tetragonal Al2 La1 Zn2 (I4/mmm), compare: elements by PBEsol => band gap in PBEsol 0.00 eV
rhombohedral As1 Cd1 In1 S1 (R3m), compare: mixture by PBEsol => band gap in PBEsol 0.00 eV
hexagonal Rh12 Si7 Sr2 (P-6), compare: mixture by PBEsol => band gap in PBEsol 0.00 eV